DFT results

Calculations on the 193Ir Mössbauer resonance in strontium iridium indium nitride (Sr2IrInN) (space group P4/mmm, No. 123) with DFT (r2SCAN) yield an isomer shift against Ir metal (Ir) of 1.30 mm/s.
With DFT (r2SCAN), we obtain for the 193Ir Mössbauer resonance in intermetallic La2IrPtIn4 (space group Amm2, No. 38) an isomer shift against Ir metal (Ir) of 0.08 mm/s.
Calculations on the 193Ir Mössbauer resonance in intermetallic Sc8IrAu2 (space group C2/m, No. 12) with DFT (r2SCAN) yield an isomer shift against Ir metal (Ir) of 2.36 mm/s.
Calculations on the 193Ir Mössbauer resonance in sodium palladium iridium fluoride (Na2PdIrF8) (space group P-1, No. 2) with DFT (r2SCAN) yield an isomer shift against Ir metal (Ir) of -1.69 mm/s.
With DFT (r2SCAN), we obtain for the 193Ir Mössbauer resonance in intermetallic IrAl3 (space group P42/mnm, No. 136) an isomer shift against Ir metal (Ir) of 0.28 mm/s.
With DFT (r2SCAN), we obtain for the 193Ir Mössbauer resonance in strontium iridium aluminum silicide (SrIrAl4Si2) (space group P4/mmm, No. 123) an isomer shift against Ir metal (Ir) of 1.12 mm/s.
With DFT (r2SCAN), we obtain for the 193Ir Mössbauer resonance in intermetallic Ni5Ir2Ga (space group Fmmm, No. 69) an isomer shift against Ir metal (Ir) of 0.64 mm/s.
Calculations on the 193Ir Mössbauer resonance in barium rhodium iridium nitride (Ba2RhIrN2) (space group Pmmm, No. 47) with DFT (r2SCAN) yield an isomer shift against Ir metal (Ir) of 1.95 mm/s.
With DFT (r2SCAN), we obtain for the 193Ir Mössbauer spectrum of Hf4IrGa3 (space group Pmm2) an isomer shift against Ir metal (Ir) of 2.23 mm/s.
With DFT (r2SCAN), we obtain for the 193Ir Mössbauer resonance in intermetallic La8Ir2In (space group C2/m, No. 12) an isomer shift against Ir metal (Ir) of 2.82 mm/s.
Calculations on the 193Ir Mössbauer spectrum of Cr3Rh3Ir2 (space group Immm) with DFT (r2SCAN) yield an isomer shift against Ir metal (Ir) of 0.94 mm/s.
Calculations on the 193Ir Mössbauer spectrum of LaScIr2Ga2 (space group P-3m1) with DFT (r2SCAN) yield an isomer shift against Ir metal (Ir) of 1.09 mm/s.